First-principles data

When a Fe-for-Cu substitution (Fe$_\text{Cu}$) (site 1 of 5) in trigonal AuCu$_5$Sn$_3$Bi$_3$ [P3m1] (1 in 15) is calculated with r2SCAN+rVV10, the density of states within about 0.4 eV of the Fermi level is 0.400 states/eV per atom, the spin polarisation near the Fermi level is -4.57 %, the net spin moment of the cell is 2.782 μB and the largest spin moment on one atom is 2.738 μB. We ran LDA on a neutral S vacancy (site 2 of 4) in AgPS4 [P-1] (36-atom cell) and found that its largest spin moment on one atom is 0.000 μB. When a neutral H interstitial defect (H$_\text{i}$) in tetragonal K$_5$PtAuO$_2$ [P4/mmm] (36-atom cell) is calculated with r²SCAN, the largest shift of a host atom is 0.253 Å. When a Bi-for-Pt substitution (Bi$_\text{Pt}$) (site 3 of 3) in a sheet of Pt$_2$S$_3$Se (1 in 12) is calculated with PBEsol, the work function is 5.10 eV.